Simulation summary

At the DFT-PBEsol level, B2 CoAl (space group Pm-3m) (at 6 GPa) shows a near-Fermi-level density of states (DOS, window half-width ≈ 0.2 eV) of 0.380 states/eV per atom, a mean Fermi speed of 3.067 10⁵ m/s and a melting point of 2479 K. Measurements on CoAl (Pm-3m) at ambient pressure find a melting point of 1918 K.